DFT results

PBE0@PBE run on CaBr2 (calcium bromide), free-standing 2D crystal finished: computed lowest direct band-gap energy E_dir = 7.279 eV
PET-OMat-S (machine-learned potential) run on CuAu-I-type GaAs0.5Sb0.5 finished: elastic stiffness constant C44 = 42.09 GPa, Poisson's ratio from the Hill-averaged bulk and shear moduli = 0.237, Vickers hardness (empirical model) = 4.956 GPa, longitudinal wave velocity of the polycrystalline aggregate = 4.280 km s⁻¹, vt (polycrystal) = 2.514 km s⁻¹, Debye temperature from elastic wave velocities = 277.0 K
HSE06@PBE run on BaSrZr2O6 (Imm2), -3% biaxial strain in the (010) plane, other dimensions held finished: computed lowest direct band-gap energy E_dir = 5.681 eV
SevenNet-0 (machine-learned potential) run on tetragonal La2TiFeO6 (P4/mmm), P = 5 GPa finished: mean atomic volume = 12.2 Å3/atom